Simulation summary

Q: What does r2SCAN give for Y$_2$Ni$_4$CuGe$_3$ [P$\bar{4}$m2, #115]?
A: The 4d orbital population per Y atom (occupied states) is 2.1, the centroid of the occupied Y 4d PDOS (E$_F$ = 0) is -2.70 eV, the 3d orbital population per Ni atom (occupied states) is 8.9, the centroid of the occupied Ni 3d PDOS (E$_F$ = 0) is -2.02 eV, the 3d orbital population per Cu atom (occupied states) is 9.7 and the centroid of the occupied Cu 3d PDOS (E$_F$ = 0) is -3.10 eV.

Q: What does r2SCAN+U+rVV10 give for KAgCrBr$_6$ [P312, #149]?
A: The 3p orbital population per K atom (occupied states) is 6.0, the centroid of the occupied K 3p PDOS (E$_F$ = 0) is -12.64 eV, the 4d orbital population per Ag atom (occupied states) is 9.7, the centroid of the occupied Ag 4d PDOS (E$_F$ = 0) is -3.26 eV, the 3d orbital population per Cr atom (occupied states) is 4.5 and the centroid of the occupied Cr 3d PDOS (E$_F$ = 0) is -2.75 eV.